First-principles data

Compound & Space group & Functional & Remark & Cr-site bond length averaged over the 12 nearest neighbours [Å] \\
\hline
Au5Cr & P2/m, #10 & r2SCAN & not the ground state & 2.880 \\